Q: What does r2SCAN+U give for NaCrTcO4 (P1)?
A: The density is 4.60 g/cm³ and the energy above competing phases is 15 meV/atom.

Task: estimate the r2SCAN meta-GGA result for KCr5Te4Se4 (C2/m).
Answer: density 5.35 g/cm³, energy above competing phases 35 meV/atom, cohesive energy 3.40 eV/atom and states at Fermi level 0.21 per eV per atom